When the gas-phase dissociative electron attachment e⁻ + VCl3(SMe) → VCl2(SMe)⁻ + Cl is calculated with r2SCAN-D4//ωB97X-D3(BJ) (remark: not checked against measurements), the thermochemical onset at 0 K is 1.52 eV.
We ran CCSD(T)//ωB97X-D3(BJ) on O atom elimination from CoO(OH) upon gas-phase electron capture to leave the Co(OH)⁻ anion (remark: not checked against measurements; some of this molecule's thresholds have a large triples correction) and found that its thermochemical onset at 0 K is 3.43 eV.
When the dissociative (e,2e) ionization of gas-phase BCl(AsH3) to AsH3⁺ and neutral BCl is calculated with ωB97M-V//ωB97X-D3(BJ) (remark: not checked against measurements; the neutral has a lower form), the thermochemical onset at 0 K is 9.74 eV.
We ran r2SCAN-D4//ωB97X-D3(BJ) on the Ca⁺ + Cl + 2e⁻ channel of gas-phase CaCl electron ionization (remark: not checked against measurements) and found that its thermochemical onset at 0 K is 10.41 eV.